{"formula": "monoclinic Ba2CaB2S6", "sg": "No. 12", "xc": "r²SCAN", "bulk modulus [GPa]": 42}
{"formula": "rhombohedral Sc4Pt3Ag", "sg": "No. 166", "xc": "r²SCAN", "bulk modulus [GPa]": 133}
{"formula": "rhombohedral La6CoRu2Au", "sg": "No. 146", "xc": "r²SCAN", "bulk modulus [GPa]": 44}
{"formula": "monoclinic LiGaBr4", "sg": "No. 14", "xc": "r2SCAN+rVV10", "bulk modulus [GPa]": 14}
{"formula": "tetragonal MgCo5Ga4", "sg": "No. 123", "xc": "r²SCAN", "bulk modulus [GPa]": 130}
{"formula": "orthorhombic ZnTaNbO6", "sg": "No. 18", "xc": "r²SCAN", "bulk modulus [GPa]": 163}
{"formula": "triclinic Ag3Zn2Al2", "sg": "No. 2", "xc": "r²SCAN", "bulk modulus [GPa]": 99}
{"formula": "tetragonal Ti3Co2Zn", "sg": "No. 123", "xc": "r²SCAN", "bulk modulus [GPa]": 146}
{"formula": "hexagonal DyNiZn", "sg": "No. 189", "xc": "r²SCAN", "bulk modulus [GPa]": 96}
{"formula": "monoclinic C8H12HgN2S2", "sg": "No. 15", "xc": "r2SCAN+rVV10", "bulk modulus [GPa]": 16}
{"formula": "trigonal Y2ScAs3", "sg": "No. 164", "xc": "r²SCAN", "bulk modulus [GPa]": 84}
{"formula": "SrSe2F10", "sg": "C2/c", "xc": "r2SCAN+rVV10", "bulk modulus [GPa]": 32}
{"formula": "CoAg3Al6", "sg": "P3m1", "xc": "r²SCAN", "bulk modulus [GPa]": 111}
{"formula": "tetragonal Sr2Rh3IrGe4", "sg": "No. 115", "xc": "r²SCAN", "bulk modulus [GPa]": 94}
{"formula": "MgRu2O6", "sg": "P42/mnm", "xc": "r²SCAN", "bulk modulus [GPa]": 203}
{"formula": "MgIn6Ga", "sg": "P4/mmm", "xc": "r²SCAN", "bulk modulus [GPa]": 45}
{"formula": "orthorhombic Nb3CP", "sg": "No. 63", "xc": "r²SCAN", "bulk modulus [GPa]": 235}
{"formula": "cubic Li2AuGe", "sg": "No. 216", "xc": "r²SCAN", "bulk modulus [GPa]": 72}
{"formula": "cubic CrPt7", "sg": "No. 225", "xc": "r²SCAN", "bulk modulus [GPa]": 251}
{"formula": "trigonal RbGeIO6", "sg": "No. 149", "xc": "r²SCAN", "bulk modulus [GPa]": 62}
{"formula": "orthorhombic La2Pt5Cu5", "sg": "No. 47", "xc": "r²SCAN", "bulk modulus [GPa]": 158}
{"formula": "tetragonal V5W4Ru", "sg": "No. 123", "xc": "r²SCAN", "bulk modulus [GPa]": 264}
{"formula": "tetragonal MnNiIr2", "sg": "No. 119", "xc": "r²SCAN", "bulk modulus [GPa]": 254}
{"formula": "defect chalcopyrite CdAl2Se4", "xc": "r2SCAN+rVV10", "bulk modulus [GPa]": 41, "observed": "bulk modulus = 52.1 GPa (defect chalcopyrite, second-order Birch-Murnaghan fit, high-pressure X-ray diffraction)"}